formula	space group	functional	ρ [g/cc]	energy above the convex hull of competing phases [meV/atom]	atomisation energy per atom [eV/atom]	electronic DOS g(E$_{F}$) [per eV per atom]
La$_{3}$Te$_{2}$S$_{2}$	I2$_{1}$3	r2SCAN+rVV10	6.26	140	5.48	0.88